compound; symmetry; case; theory; remark; result
Mo4Cr5 (110) surface; I4/mmm; 6.3 Å film; LDA; -; density of states within about 0.2 eV of the Fermi energy 1.152 states/eV per atom
RuCuAl3 (110) surface; I4mm; 6.6 Å film; r2SCAN+rVV10; doubtful; density of states within about 0.2 eV of the Fermi energy 0.365 states/eV per atom
Nb4V2Mo3; P-3m1; -; LDA; -; density of states within about 0.2 eV of the Fermi energy 1.027 states/eV per atom
ScTi2Zn6 (10-10) surface; P6/mmm; 12.7 Å film; r2SCAN+rVV10; -; density of states within about 0.2 eV of the Fermi energy 0.926 states/eV per atom
Y2Pt4InAl; -; (10-10) slab, about 8 Å thick, with Ni for the outermost Pt; MS0; -; density of states within about 0.2 eV of the Fermi energy 0.642 states/eV per atom
CuAuO2 (10-10) surface; P63/mmc; 12.9 Å film; HSE06; -; "density of states within about 0.2 eV of the Fermi energy 0.150 states/eV per atom; degree of spin polarisation around EF 71.62 %; maximum atom-resolved spin moment 1.011 μB"
Pt2AuSn4; -; (0001) slab, about 9 Å thick (on the ordered crystal's own axes), with Ge for the outermost Sn; GGA-PBEsol; doubtful; density of states within about 0.2 eV of the Fermi energy 0.583 states/eV per atom
RhZn8; I4/mmm; -; r²SCAN; -; density of states within about 0.2 eV of the Fermi energy 0.246 states/eV per atom